Calculated properties

Calculations on V3Mo2 in No. 69 with r²SCAN yield a density of states within about 0.4 eV of the Fermi level of 1.043 states/eV per atom and a highest zone-centre vibration of the computed cell of 294.5 cm⁻¹.

With r²SCAN, we obtain for BaRhCl6 in R-3m a net magnetic moment of 0.1 μB/atom.

Calculations on IrCo3Al4 in No. 123 with r²SCAN yield a formation energy of -0.7 eV/atom.

With LDA, we obtain for Fe2GaB2 in No. 10 a calculated band gap of 0.0 eV.